With r²SCAN, we obtain for zirconium at the hafnium position (site 2 of 3) in Hf3Ta2NbC6 (space group P3m1) (1/9 substitution) a substitution energy of 0.18 eV.
With MACE-MPA-0 (machine-learned potential), we obtain for germanium at the aluminum position (4-fold site) in CaAl2SiO6 (space group Cc) (1/8 substitution) a substitution energy of 3.95 eV.